Computed values

Q: What does DFT (r2SCAN) give for a neutral aluminum vacancy defect (next to 4 Sb) in Ga5Al2As2Sb5 (P1) (28 atoms/cell)?
A: The mean radial shift ⟨Δr⟩ of the defect's first neighbours (negative if inward) is -0.320 angstrom and the maximum host-atom displacement is 0.379 angstrom.

Q: What does HISS give for the (110) face of B1 scandium monoselenide (film thickness 15.3 Å)?
A: The computed E_gap is 0.00 eV.

Q: What does MS-B86bl give for a substitutional magnesium impurity at the titanium site (next to 12 Mn and 4 Ti) in Ti3Mn8Ga (P3m1) (1 out of 9)?
A: The near-Fermi-level density of states (DOS, window half-width ≈ 0.4 eV) is 1.028 states/eV per atom.

Task: estimate the DFT (r2SCAN) result for a neutral oxygen vacancy defect (3-fold site) in Ba2LaZrO6 (C2/m) (30 atoms/cell).
Answer: maximum host-atom displacement 0.264 angstrom

Q: What does PET-OMAD-S (machine-learned potential) give for neutral antisite silicon on the tin sublattice (site 5 of 5) in Sn5Ge3Si4 (Pm) (24-atom cell, μi = μi(pure element))?
A: The ΔEf is 0.03 eV.

Task: estimate the DFT (LDA) result for the (110) face of Zr3In2Al (P4/mmm) (film thickness 4.4 Å) (remark: doubtful: it includes the strain energy of another functional's geometry).
Answer: E_surf 1.65 J/m²

Q: What does DFT (LDA) give for the (001) face of UPt (Cmcm) (film thickness 9.9 Å)?
A: The magnetic moment per atom is 0.61 μB/atom.

Q: What does DFT (r2SCAN) give for F substituting for O (site 1 of 2) in NaCoNi2O6 (C2/m) (1 in 30)?
A: The total spin moment ms of the cell is 1 μB and the max. atomic spin moment ms is 0.593 μB.